Simulation summary

formula & symmetry & case & method & energy of formation [eV per atom] \\
\hline
Li3Co5O8 & #10 & - & r²SCAN+U & -1.5 \\
Si4C12ClF15 & #143 & - & r²SCAN+rVV10 & -2.0 \\
KFe2N2 & I4/mmm & - & r2SCAN & -0.1 \\
Sc2FeSi2 & C2/m & no spin & r2SCAN & -0.7 \\